DFT results

crystal & space group & method & E$_f$ [eV/atom] \\
\hline
AgAuSiSe$_3$ & Cc & r²SCAN+rVV10 & -0.22 \\
NaGa$_4$N$_4$H & P3m1 & HSE06 & -0.46 \\
Fe$_8$Sn & R$\bar{3}$ & r2SCAN & 0.02 \\
Zn$_4$In$_2$As$_3$I$_5$ & Pmm2 & r²SCAN+rVV10 & -0.48 \\